crystal; symmetry; case; method; remark; result
intermetallic Na4Ni3Pd3; Cm, No. 8; -; HISS; doubtful: the cell isn't fully relaxed; "density of electronic states g(E) within roughly 0.4 eV on either side of the Fermi level 0.208 states/eV per atom; spin polarization near E_F -4.77 %; maximum site-projected spin moment 1.019 μ_B; enthalpy of mixing ΔH_mix from the Immm end members Na2Pd3 and Na2Ni3 -146.3 meV atom⁻¹"
intermetallic Ta2V; P4/nmm, No. 129; fixed Ta2Mo cell; HSE06; -; density of electronic states g(E) within roughly 0.2 eV on either side of the Fermi level 1.035 states/eV per atom
Cs2Li2OIBr; I4mm; -; evGW0@PBEsol; -; calculated E_g (direct) 3.336 eV
Ga2STe2; Imm2, No. 44; -; r2SCAN; -; "length of lattice vector a 4.136 Å; b-axis length 12.02 Å; unit cell dimension c 5.871 Å; ρ 4.856 g/cm3; average nearest-neighbor distance 2.395 Å"